Simulation summary

formula & space group & theory & remark & formation energy from the elements [eV atom⁻¹] \\
\hline
Ag$_{2}$HgGeTe$_{4}$ & I-42m, no. 121 & PET-OMAD-S (machine-learned potential) & - & -0.04 \\
Au$_{2}$CdSiTe$_{4}$ & I-4, no. 82 & DFT (PBEsol) & - & -0.07 \\
K$_{3}$LuBi$_{2}$O$_{8}$ & P-3m1, no. 164 & r2SCAN+D3(BJ)-ATM & - & -1.71 \\
ScTlSSe & P-6m2 & DFT (r2SCAN) & - & -1.54 \\
AlAsS$_{4}$ & I-4, no. 82 & DFT (PBEsol) & - & -0.42 \\
Cs$_{2}$AgRhH$_{6}$ & P-3m1, no. 164 & OFR2 & - & -0.29 \\
barium disulfide & Immm, no. 71 & RPA@r2SCAN & - & -1.75 \\
ScRhPt2 & P4/mmm & OFR2 & - & -0.93 \\
Hf$_{2}$TiSe$_{5}$S & Cm, no. 8 & DFT (r2SCAN) & doubtful: it includes the strain energy of another functional's geometry & -1.49 \\
Sc$_{2}$Zr$_{2}$Si$_{3}$GeAs$_{4}$ & Fmm2, no. 42 & DFT-LDA & doubtful: it includes the strain energy of another functional's geometry & -0.74 \\
InBi$_{3}$Sb$_{4}$O$_{12}$ & P1, no. 1 & r2SCAN+D4 & doubtful: it includes the strain energy of another functional's geometry & -1.41 \\
Ba$_{2}$HfTiRh$_{2}$Sb$_{4}$ & C222, no. 21 & hybrid DFT (HSE06) & - & -0.85 \\